We ran HSE06 hybrid DFT on Zn2GeSiAs4 in I-4 and found that its calculated bandgap is 1.4 eV.

When SrCa2O3 in P-3m1 (P = 2 GPa) is calculated with HSE06 hybrid DFT, the calculated bandgap is 5.0 eV.

When HfMoWC2 in R3m (constrained to the HfTiWC2 lattice) is calculated with HSE06 hybrid DFT, the calculated bandgap is 0.0 eV.

We ran r2SCAN meta-GGA on CaGeCl4 in C2/m and found that its calculated bandgap is 3.2 eV.

We ran r2SCAN50 on 2H-BaNiO3 in P63/mmc (+3% biaxial strain in the (0001) plane, other dimensions held) and found that its calculated bandgap is 6.1 eV.

We ran HSE06 hybrid DFT on K2H2Se in C2/c and found that its calculated bandgap is 4.4 eV.

When unstrained Co3Si (phase not stated) is measured, the band gap is 0 eV (metallic, no gap). We ran MS-B86bl on Co3Si in P63/mmc (-2.4% uniaxial deformation along [0001]) and found that its calculated bandgap is 0.0 eV.

We ran HSE12 on NaPdPS4 in I4/mcm and found that its calculated bandgap is 2.7 eV.

When Zr2Ni4ZnAl in P-3m1 is calculated with BEEF-vdW, the calculated bandgap is 0.0 eV.

When Na3VO8 in I-42m is calculated with LDA+U, the calculated bandgap is 1.3 eV.

When SOBr2 in P21/m is calculated with DD-RSH-CAM, the calculated bandgap is 4.6 eV.

When Mg5Cu in P-62m is calculated with LAK, the calculated bandgap is 0.0 eV.

We ran HSE06 hybrid DFT on WHfS3Se in P3m1 and found that its calculated bandgap is 0.0 eV.

We ran HSE06 hybrid DFT on Na3AlAs2 in Ibam and found that its calculated bandgap is 1.6 eV.

When Li2Mg2InGaO6 in C2 is calculated with rev-vdW-DF2, the calculated bandgap is 3.1 eV.

When CsIrTe2 in R-3m (+0.75% uniaxial deformation along [0001]) is calculated with HSE06 hybrid DFT, the calculated bandgap is 1.6 eV.